Computed values

freestanding nanosheet of polar Pmn2_1-phase HfO₂ with (101) faces and 6 cation layers, indexed on a 3.4 × 5.1 × 3.8 Å cell, with 1 × (OH⁻ added on the positive face and H⁺ added on the negative face) per 26 Å² cell, faces named by its polarization as cut by PBEsol on r2SCAN+rVV10 geometries (remark: not checked against measurements; the film left that phase as it relaxed, and what it became depends on the search; rough, as the bare film leaves this phase) -> ΔE_rxn per pair of charges added to the faces (clean-slab reference, H₂O consumed, exothermic if negative) -0.083 eV
free-standing (011) slab of polar orthorhombic (Pca21) ZrO₂ with 8 cation layers, polar axis along c, 1 HF adsorbed on each surface per 38 Å² cell by one-shot HSE06 on r2SCAN+rVV10 orbitals and geometries (remark: not checked against measurements; includes the effect of the field from its faces' net charge; it may have no barrier to the lower form; rough, as the bare film leaves this phase; only metastable) -> adsorption energy per HF relative to the bare film (negative if favorable) -1.427 eV
free-standing (001) slab of polar orthorhombic (Pca21) Hf₀.₅Zr₀.₅O₂ with 6 cation layers, polar axis ∥ c, alternating Hf/Zr planes, 2 NH₃ added per face per 26 Å², +/− faces from as-cut P by one-shot HSE06 on r2SCAN+rVV10 orbitals and geometries (remark: not checked against measurements; the film left that phase as it relaxed, and what it became depends on the search; rough, as the bare film leaves this phase) -> adsorption energy per NH₃ relative to the bare film (negative if favorable) -0.632 eV